At the r2SCAN on a learned potential's geometries level, one fluorine atom introduced into the amorphous Ti₄₂C₁₇N₄₁ structure (averaged over the simulated samples) (remark: a learned potential made the glass) shows a mean jump length along the easiest percolating path of 1.5 Å. At the HSE06 on r2SCAN geometries level, Ge (Fd-3m) with Pb on 0.781% of the Ge sites (3.4×10²⁰ cm⁻³) (periodic array of neutral dopants, at the undoped r2SCAN lattice, no spin-orbit coupling, conduction band edge taken at L) (remark: not checked against measurements) shows a no. of free carriers per dopant (host conduction or valence band) of 0.00. According to r2SCAN+rVV10 on rescaled rev-vdW-DF2 geometries, atomic hydrogen adsorbed on the aluminum-terminated (100) surface of NiAl (lowest-energy site at a coverage of 1.5 H/nm²) (remark: the same calculation in rev-vdW-DF2 missed its lab check on pure metals; the clean slab may be magnetic) has a H binding energy on the surface relative to half a gas-phase H₂ molecule (negative if exothermic) of -0.57 eV. At the r2SCAN with HSE06 band edges level, interstitial Au in MgAl2O4 spinel (Fd-3m) (remark: a lower state may be missing; spin-orbit coupling matters here, and is left out; less sure for a partly filled d or f shell; an unsure finite-size correction; the host's gap may be too narrow) shows an E(+3/+2) - E_VBM of 1.24 eV and an E_CBM - E(+3/+2) of 5.94 eV. At the harmonic transition-state theory on r2SCAN+rVV10//rev-vdW-DF2 level, the surface reaction Al(C₂H₅)₂Cl* → Al(C₂H₅)₂* + Cl* over η2-CuAl(001) (Al/Cu termination, b < c < a setting) (remark: the same calculation in rev-vdW-DF2 missed its lab check on barriers) shows a log10 kf(200 °C) in s⁻¹ of 4.6, a log10 kf(300 °C) in s⁻¹ of 6.0, a log10 kf(400 °C) in s⁻¹ of 7.1, a log10 of the backward rate constant in site⁻¹ s⁻¹ at 300 °C and unit coverages of 8.0 and a log10 of the probability of reaction per surface impingement from the gas at 300 °C of 0.0. According to harmonic transition-state theory on r2SCAN+rVV10//rev-vdW-DF2, the reaction Ni(cyclo[CCHCHCHCH])(Cp)* → Ni(Cp)* + cyclo[CCHCHCHCH]* on Ni/Si-terminated NiSi(010) (axes b < a < c) (remark: the same calculation in rev-vdW-DF2 missed its lab check on barriers; an adsorbate's ring lies on the surface, and has nearly left its metal; the surface itself rearranges; the barrier may be far too high, as the path may not begin at the reactant's lowest pose) has a log10 kf(200 °C) in s⁻¹ of 8.5, a log10 kf(300 °C) in s⁻¹ of 9.4 and a log10 kf(400 °C) in s⁻¹ of 10.0. At the transition-state theory with Eckart tunneling on PW6B95-D3(BJ)//ωB97X-D3(BJ) level, the gas-phase protolysis Cu(iPr-amd) + HN(CH3)2 → Cu(N(CH3)2) + HiPr-amd (HiPr-amd: N,N'-diisopropylacetamidine, iPr-amd: N,N'-diisopropylacetamidinate) (remark: the same calculation in ωB97M-V missed its lab check on rates; in ωB97M-V at 300 °C it's limited by the products' separation, so only an upper bound; overstated, as the saddle lies below the reactants; the pair may be trapped as a complex) shows a log₁₀ of the rate coefficient in cm³ molecule⁻¹ s⁻¹ at 100 °C in the high-pressure limit of -19.7, a log₁₀ of the rate coefficient in cm³ molecule⁻¹ s⁻¹ at 200 °C in the high-pressure limit of -17.3, a log₁₀ of the rate coefficient in cm³ molecule⁻¹ s⁻¹ at 300 °C in the high-pressure limit of -15.7 and a log₁₀ of the rate coefficient in cm³ molecule⁻¹ s⁻¹ at 400 °C in the high-pressure limit of -14.5. According to harmonic transition-state theory on RPBE//rev-vdW-DF2, the surface step Mo(C₆H₆)* + O* → Mo* + cyclo[CH(O)CHCHCHCHCH]* on Mo(321) (remark: the barrier may be far too high, as the path may not begin at the reactant's lowest pose; the path's real top is probably higher; only an estimate, as no saddle converged) has a log10 of the backward rate constant in site⁻¹ s⁻¹ at 300 °C and unit coverages of 5.2. According to LAK on r2SCAN geometries, an O atom (bonded to 2 In and 2 Zn; 3.30 Å from the defect) at an O vacancy (charge 0; the missing O was bonded to 2 In and 2 Zn; nearest metals In at 1.5 Å, Zn at 1.9 Å, Zn at 2.4 Å, In at 2.5 Å and Zn at 2.9 Å) in a-In-Zn-O (cation ratio In:Zn = 1:2) (remark: such values missed their lab check; a learned potential made the glass; includes a lasting rearrangement of the glass) has a C_Q (e²qQ/h) of ¹⁷O of 1.81 MHz. According to hybrid DFT (HSE06), the O-vacancy pair (O_{N}–v_{B}) in cubic boron nitride (charge 0, spin 1, about C3v symmetry, nucleus: B with 4 N at 1.56 Å, 2.88 Å from the atom with the most spin, mean of 6 alike) has a boron-11 quadrupole coupling constant (QCC) of -0.04 MHz, a Voronoi spin population of the atom of -0.002 electrons and a net p-electron spin within the atom's projector augmented-wave sphere of -0.001 electrons. At the DLPNO-CCSD(T)/CBS//B3LYP-D4 plus ωB97M-V/SMD solvation level, Ge-Si bond oxidation in an aqueous medium with HO₂⁻ as the oxidant (SiGe represented by a GeH₂F-SiH₃ cluster) (reactants plus 3 explicit H2O, etchant conc. 1 M, multistep oxidative route) (remark: this method missed its lab check; no saddle was found, so a constrained structure stands in for it; in ωB97M-V/SMD it lies below a neighboring minimum, so is no barrier from that side) shows a relative Gibbs energy of TS1 (Ge-O formation, 25 °C, separated reactants taken as zero) of 13.6 kJ mol⁻¹. At the PBEsol on r2SCAN+rVV10 geometries level, a free-standing (001) film of 6 cation layers cut from monoclinic (P21/c) ZrO2 (2×1 cell, bare, doped with 1 Al for Zr and 1 F for O per 54 Å² cell, dopants in the outermost cation layer) (remark: not checked against measurements) shows a solution energy per Al, taking up corundum and HF and giving off monoclinic ZrO₂ and H₂O of -1.209 eV per Al and a change in vacuum-level discontinuity on dopant incorporation (surface near the dopants minus remote surface) of 0.33 eV. At the rev-vdW-DF2 level, Hf in place of one Al atom in the top plane of the Al/Ru-terminated RuAl(110) surface shows a height of the hafnium atom over the uppermost atoms of the pristine surface of 0.14 Å, a Hf displacement from the ideal lattice site of 0.14 Å, a nearest-neighbor Hf–Ru distance of 2.65 Å, a nearest-neighbor Hf–Al distance of 3.03 Å, a Bader net atomic charge Q(Hf) of 1.26 e and a maximum displacement of the host atoms of 0.08 Å. According to transition-state theory on HSE06-D3(BJ)//r2SCAN+rVV10, the reaction O-SiHCl(OH)* + H2O → O-SiH(OH)2* + HCl (co-reactant's ligand exchange; following O-H* + SiHCl3 → O-SiHCl2* + HCl and then O-SiHCl2* + H2O → O-SiHCl(OH)* + HCl; the grafted Si is bonded to one O of the surface) on SiO₂(101) (α-cristobalite, 4.9 single silanols/nm²) (simulation box cross-sectional area: 1.63 nm2) (remark: r2SCAN+rVV10 missed its lab check on barriers; a higher saddle may lie on the way) has a log10 of the barrier-crossing rate in s⁻¹ per vacant site from the gas phase at 100 °C and 1 Torr of -4.0, a log10 of the barrier-crossing rate in s⁻¹ per vacant site from the gas phase at 200 °C and 1 Torr of -3.0, a log10 of the barrier-crossing rate in s⁻¹ per vacant site from the gas phase at 300 °C and 1 Torr of -2.3, a log10 of the barrier-crossing rate in s⁻¹ per vacant site from the gas phase at 400 °C and 1 Torr of -1.8, a decadic logarithm of the unimolecular rate constant (s⁻¹) for reaction of the adsorbed complex at 100 °C of -2.5 and a decadic logarithm of the unimolecular rate constant (s⁻¹) for reaction of the adsorbed complex at 200 °C of 0.5. At the hybrid DFT (HSE06) level, the N-vacancy pair (N_{O}–v_{O}) in magnesium oxide (MgO) (Fm3̄m, no. 225) (charge +2, spin 1/2, about C2 symmetry, nucleus: O with 6 Mg at 2.06 to 2.18 Å, 2.89 Å from the atom with the most spin, mean of 2 alike) shows a ¹⁷O isotropic hyperfine coupling constant of -5.34 MHz, a ¹⁷O anisotropic hfi parameter (A∥ − a)/2 of -4.54 MHz, a ¹⁷O quadrupolar coupling constant CQ of -0.69 MHz, a ηQ of 0.83, a Voronoi spin population of the atom of 0.024 electrons and a s-orbital spin population in the atom's PAW sphere of 0.001 electrons. At the DFT-PBEsol level, the band of the O-H stretch of hydrogen-bonded OH bonded to two Al (the higher in wavenumber of 2 such; 3 modes per cell) at the reacting site after the step O-H* + Si(nPr)Cl3 → O-Si(nPr)Cl2* + HCl on hydroxylated α-Al₂O₃(0001) slab bearing 15.3 bridging OH per square nanometer of surface (computational cell 1.4 nm² in area) (remark: such values missed their lab check in r2SCAN+rVV10; the product may have lower forms) shows an intensity-weighted band centre (harmonic) of 3562 1/cm. According to harmonic transition-state theory on rev-vdW-DF2, the reaction Mo(C6H6)2* → Mo(C6H6)* + C6H6* on Si-terminated tetragonal MoSi2(112) precovered with 15.7 Si per nm² (1.65 nm² cell) (remark: this method missed its lab check on clean surfaces' barriers; the search may have missed a lower arrangement of the layer; the layer is metastable; the path may rise further; only an estimate, as no saddle converged; may be too fast, as any rise to the separated fragments isn't counted) has a log10 kf(200 °C) in s⁻¹ of 8.3, a log10 kf(300 °C) in s⁻¹ of 8.9, a log10 kf(400 °C) in s⁻¹ of 9.3 and a log10 of the probability of reaction per surface impingement from the gas at 300 °C of 0.0. According to DFT-PBEsol, the band of the antisymmetric Ga-N stretch of N bonded to three Ga and Hf (the 2nd highest in wavenumber of 3 such; 2 modes per cell) at the reacting site after the step Hf(NMe2)4 → Hf(NMe2)3* + NMe2* on bare (101̄0) surface of GaN (computational cell 1.0 nm² in area) (remark: not checked against measurements; the product may have lower forms) has an IR intensity per cell with the field normal to the surface of 6.0 km/mol. According to DFT (r2SCAN), an interfacial Si dangling bond (O₂Si back-bonds) at the Si(110)/SiO₂ interface (1.4 Å into the amorphous SiO2 from interface 1, total charge 0, reaction: Si-F + H2O → Si-OH + HF) (remark: one path at one site in one model; a route with other bond changes is lower; the products have a lower arrangement; only H's modes are counted, with one too many at the saddle; not checked against measurements) has a ΔZPE of the forward barrier for H of -0.118 eV, a ZPE correction to the forward barrier (D) of -0.083 eV, a zero-point vibrational energy correction to the reverse activation barrier, ordinary hydrogen (¹H) of -0.082 eV, a zero-point correction to the reverse barrier with deuterium of -0.058 eV, a ZPE correction to the reaction energy (H) of -0.036 eV and a zero-point energy correction to the reaction energy, with deuterium of -0.026 eV. At the rev-vdW-DF2//r2SCAN+rVV10 level, the removal of one surface atom as CoCl2(g) on initially bare Co(0001), after adsorbing 19.0 Cl per nm² (0.63 nm² cell) (remark: not checked against measurements; a lower structure may exist; a rebuilt layer, which a real surface needn't reach; an upper bound; may include the layer's own relaxation) shows a lowest-energy removal cost among the sites examined, any ligands taken off the surface of 1.83 eV. According to rev-vdW-DF2, an ordered monolayer of the alcohol C12H26O (R-OH → RO* + H*, R = dodecyl, H* on a surface anion) on pristine (001) facet of monoclinic-phase ZrO₂ (packing density 3.73 molecules/nm², 1 per supercell) (remark: not checked against measurements; the surface may rebuild to a lower form) has a per-molecule reaction energy ΔEr (from the uncoated surface and gaseous reactant, ΔEr < 0 favorable) of -2.86 eV and a ΔE_rxn per unit area (vs uncoated surface + gas, negative if exothermic) of -10.7 eV/nm². According to rev-vdW-DF2, an ordered monolayer of the aminosilane C12H29NSi (O-H* + R-SiMe2(NMe2) → O-SiMe2R* + HNMe2, R = octyl) on hydroxylated rutile SnO2(110), with 4.7 terminal OH and 4.7 bridging OH per nm² (packing density 3.11 molecules/nm², 2 per supercell) (remark: not checked against measurements; sensitive to the slab's thickness) has a per-molecule reaction energy ΔEr (from the uncoated surface and gaseous reactant, ΔEr < 0 favorable) of -0.66 eV and a ΔE_rxn per unit area (vs uncoated surface + gas, negative if exothermic) of -2.0 eV/nm². At the r2SCAN ΔSCF on r2SCAN+rVV10 geometries level, an N atom (in C4H12HfN2; bonded to 2 C and Hf) of the adsorbed product of the step Hf(NMe2)3* → Hf(NMe2)2* + NMe2* (earlier: Hf(NMe2)4 dissociates at its bond to NMe2) on clean TiN(100) slab (adsorbate coverage of 0.86 per nm²) (remark: its lab check passed, but had no case like this; the program warned about the relaxation's electronic state; the product may have lower forms) shows an initial-state contribution to the substrate-referenced nitrogen 1s binding-energy shift of -0.11 eV. At the DFT (r2SCAN) level, an O atom (bonded to 2 In and 1 Zn; to 3 In and 1 Zn without the defect; 3.50 Å from the defect) at an O vacancy holding one H (charge +1; as H on metal; the missing O was bonded to 4 In; nearest metals In at 2.0 Å, In at 2.4 Å, In at 2.5 Å, In at 2.7 Å and Zn at 3.1 Å) in amorphous In-Zn oxide (In:Zn = 5:1) (remark: such values missed their lab check; a learned potential made the glass; the sign means little, as η is near 1) shows a C_Q (e²qQ/h) of ¹⁷O of 3.62 MHz and an asymmetry parameter η of the electric field gradient tensor of 0.91. According to r2SCAN+rVV10, the reaction La-O + H2 → La-H + H-O of one molecule with one La-O bond in La₂Si₂O₇ in the amorphous state (one typical reaction site, bond length 2.43 Å, first shell of the attacked La: 8 O, of the leaving O: 1 Si and 2 La at 108° and 157° to the bond) (remark: this method missed its lab check on reaction energies; a learned potential made the glass; other bonds change too; the search is unsure in glasses with a metal; the attacked bond doesn't fully break) has a reaction Gibbs energy at 25 °C and 1 bar partial pressure of each gas of 2.19 eV, a reaction Gibbs energy at 400 °C and 1 bar partial pressure of each gas of 2.69 eV and a reaction Gibbs energy at 900 °C and 1 bar partial pressure of each gas of 3.37 eV. According to hybrid DFT (HSE06), B on C's site next to a vacancy of C in 4H-SiC (P63mc) (on the quasi-cubic site of C and the quasi-cubic site of C, net spin 1 μB at charge 0 and 0 μB at charge -1) has a generalized coordinate change ΔQ, charge states 0/-1 of 1.87 amu^½ Å and a ΔR_max between charge states 0 and -1 of 0.16 Å. According to HISS + one-dimensional multiphonon theory with HSE06 coupling, the C-vacancy pair (C_{O}–v_{O}) in monoclinic hafnium oxide (P2₁/c, no. 14) (4-fold Hf-coordinated O site (mean distance 2.20 Å) and 3-fold Hf-coordinated O site (mean distance 2.08 Å), total magnetic moment 0 μB for q = +2 and 1 μB for q = +1, metastable configuration for q = +2) (remark: one charge is never the lowest (negative U); a lower electronic state was found; the carrier changes its orbital on the way; one vibration describes it poorly; the host also self-traps holes; such values missed their lab check badly, and real capture can be far faster) has a direct nonradiative multiphonon hole capture cross section at room temperature, initial charge state +1 of 3e-21 cm². At the HSE06 on r2SCAN+rVV10 geometries level, antipolar orthorhombic Pbca HfO₂ with a scandium cation fraction of 6.25% and a compensating oxygen-vacancy concentration of 1.56% of O sites (polar-phase (001) in-plane lattice, ε∥ = +2%, this phase in its lowest-energy epitaxial orientation, single quasirandom Hf₃₀Sc₂O₆₃ supercell) (remark: not checked against measurements) shows a calculated E_gap (counting any defect levels) of 5.20 eV. At the r2SCAN ΔSCF on r2SCAN+rVV10 geometries level, a Cl atom (in BCl2; bonded to B) of reacted BCl3 (split into BCl2 (on O and Zn) and Cl (on Zn)) on clean wz-ZnO(101̄0) surface (adsorbate coverage of 0.75 per nm²) (remark: not checked against measurements; other products may be lower) shows a Cl 2p3/2 BE shift (reference: Cl attached to B in BCl₃ vapor) of -1.22 eV, a Cl 2p3/2 BE shift, initial-state part (reference: Cl bonded to B in gas-phase BCl₃) of 0.11 eV and a Cl 2p3/2 BE shift due to final-state effects, referenced to Cl bound to B in BCl₃ vapor of -1.33 eV. At the r2SCAN+rVV10 level, a shorted capacitor of polar (Pca21) Hf0.5Zr0.5O2 (001) between W(110) electrodes (8 cation planes thick, ordered alloy, bcc W strained to fit the film, abrupt single-domain model, polarization counted from cubic fluorite, polarized from bottom to top, with one added O atom between cation planes 3 and 4 from the bottom, one per 79 Å², neutral cell, planes counted from the interface that the polarization points away from) (remark: not checked against measurements) shows a DOS at the Fermi level in cation layer 1 of 0.10 per eV per cation, a DOS at the Fermi level in cation layer 2 of 0.0054 per eV per cation, a DOS at the Fermi level in cation layer 3 of 0.00027 per eV per cation, a DOS at the Fermi level in cation layer 4 of 2e-05 per eV per cation, a DOS at the Fermi level in cation layer 5 of 5.2e-05 per eV per cation and a DOS at the Fermi level in cation layer 6 of 0.00062 per eV per cation. According to DD-RSH-CAM, a Sn atom occupying a Se lattice site in γ-indium monoselenide (R3m, no. 160) (site 3a, first coordination shell 3 × In, average site–In distance 2.65 Å) has a maximum stable charge state of 2 e. At the r2SCAN+rVV10 on rescaled rev-vdW-DF2 geometries level, Rh in place of one Mo atom 2.4 Å below the Si-terminated Mo3Si(110) surface (remark: the same calculation in rev-vdW-DF2 missed its lab check on pure metals) shows a substitution energy E_sub (Rh on the Mo site, elemental solid reference states) of 0.33 eV and a segregation energy E_seg with respect to the same type of site at a depth of 4.1 Å (negative if this site is favoured) of -0.30 eV.